Simulation summary

According to HSE, the Li(C) defect in cubic diamond (C) (charge -2, spin 1/2, about C3v symmetry, nucleus: C with 3 C at 1.49 Å and 1 Li at 1.86 Å, with the most spin) has an isotropic ¹³C hyperfine coupling constant of 172 MHz, a b(¹³C) (where A∥ = a + 2b) of 55.1 MHz, a N↑ − N↓ in the atom's Voronoi cell of 0.466 electrons, an integrated s spin density inside the atomic PAW sphere of 0.033 electrons and a net p-electron spin within the atom's projector augmented-wave sphere of 0.299 electrons.
At the r2SCAN on HSE06 geometries level, a complex of vanadium on the silicon site and fluorine on the carbon site in 4H-SiC (4H polytype, charge -1, spin 3/2, on the hexagonal site of Si and the quasi-cubic site of C, about Cs symmetry, nucleus: C with 3 Si at 1.84 to 1.85 Å and 1 V at 2.13 Å, 2.13 Å from the atom with the most spin, mean of 2 alike) (remark: in a test radical the isotropic part was over 25% off the all-electron value) shows an isotropic ¹³C hyperfine coupling constant of -6.63 MHz and a b(¹³C) (where A∥ = a + 2b) of -0.43 MHz.